DFT results

Pt2Pd2GeSn (Pmmm, no. 47) | r2SCAN meta-GGA | density of states within about 0.4 eV of the Fermi energy 0.277 states/eV per atom
zirconium(IV) telluride (ZrTe2) (P-3m1, no. 164), V(Zr)^{×} center, calculated in a cell of 27 atoms | DFT-LDA | density of states within about 0.4 eV of the Fermi energy 0.363 states/eV per atom
CoAgSi2 (Pmc21) | r²SCAN+rVV10 | density of states within about 0.4 eV of the Fermi energy 0.359 states/eV per atom
TaNbW2S8 (Pmm2, no. 25), Bi(W) center (site 2 of 2), 1 out of 4 | PBE+D3(BJ) | density of states within about 0.4 eV of the Fermi energy 0.365 states/eV per atom
Re2S3Se (Pm, no. 6) | revTPSS | density of states within about 0.4 eV of the Fermi energy 0.292 states/eV per atom
Cu2SSe (P3m1) | DFT-LDA | density of states within about 0.4 eV of the Fermi energy 0.348 states/eV per atom
hcp Al (P63/mmc), (10-10) surface, 4.9 Å film | MS2 | density of states within about 0.4 eV of the Fermi energy 0.447 states/eV per atom
SrHg2Si2 (Imm2, no. 44), Al(Si) center (5-fold site), (001) biaxial strain ε∥ = -1.2% (ordered-cell indexing), 7.14% Al | PBE+D4 | density of states within about 0.4 eV of the Fermi energy 0.291 states/eV per atom
Pt2GeSi (Pmc21, no. 26), V(Ge)^{×} center, calculated in a cell of 32 atoms | r2SCAN meta-GGA | density of states within about 0.4 eV of the Fermi energy 0.235 states/eV per atom
SrIr2 (Fd-3m), neutral N interstitial, 24-atom cell | r2SCAN meta-GGA | density of states within about 0.4 eV of the Fermi energy 0.722 states/eV per atom
Pt10AuAlP2 (Pmmm, no. 47), V(Pt)^{×} center (12-fold site), calculated in a cell of 28 atoms | DFT (PBE) (remark: doubtful) | density of states within about 0.4 eV of the Fermi energy 0.459 states/eV per atom
Ca2SnGe2 (P4/mbm, no. 127) | rVV10 | density of states within about 0.4 eV of the Fermi energy 0.473 states/eV per atom
HfZrN2 (P-6m2, no. 187), Se(N) center, dopant: Se, 25% | DFT (PBE) | density of states within about 0.4 eV of the Fermi energy 0.422 states/eV per atom
Zr5C3Si2 (C2/m) | r2SCAN meta-GGA | density of states within about 0.4 eV of the Fermi energy 0.306 states/eV per atom
Hf4C3N (R-3m, no. 166), Zr(Hf) center (next to 6 C), 25% zirconium-substituted, -0.5% equibiaxial strain in (0001) ∥ cubic {111} | DFT-LDA | density of states within about 0.4 eV of the Fermi energy 0.160 states/eV per atom
AlCu (R-3m), neutral Cu-on-Al antisite, 32-atom cell | PBE+D3(BJ) | density of states within about 0.4 eV of the Fermi energy 0.328 states/eV per atom
CoAgAl4 (R-3m, no. 166), Pd(Co) center, 1 out of 4 | DFT-LDA | density of states within about 0.4 eV of the Fermi energy 0.462 states/eV per atom
PtPd2NiSi4 (Pm, no. 6), Au(Pd) center (next to 2 Pd, 2 Pt and 6 Si), dopant: Au, 12.5% | DFT (PBEsol) | density of states within about 0.4 eV of the Fermi energy 0.299 states/eV per atom
NaTiO2 (R3m, no. 160), Co(Ti) center, 1 out of 7 | r2SCAN meta-GGA | density of states within about 0.4 eV of the Fermi energy 0.206 states/eV per atom | spin polarisation near the Fermi level 82.13 % | total spin moment ms of the cell 6 μ_B | maximum local spin moment 2.012 μ_B
NbSiC2 (P-4m2) | r²SCAN+rVV10 (remark: doubtful) | density of states within about 0.4 eV of the Fermi energy 0.570 states/eV per atom
RhPt (R-3m, no. 166), V(Pt)^{×} center, calculated in a cell of 32 atoms | DFT (PBEsol) | density of states within about 0.4 eV of the Fermi energy 1.519 states/eV per atom
Hf2Zr2NbN5 (R3m, no. 160), Ti(Zr) center (site 2 of 2), dopant: Ti, 25% | DFT (PBEsol) | density of states within about 0.4 eV of the Fermi energy 0.351 states/eV per atom
TaW2Mo2N5 (P3m1, no. 156) | AM05 | density of states within about 0.4 eV of the Fermi energy 0.475 states/eV per atom
Pd6GeSi2 (P31m, no. 157), V(Si)^{×} center, calculated in a cell of 27 atoms | r2SCAN meta-GGA | density of states within about 0.4 eV of the Fermi energy 0.327 states/eV per atom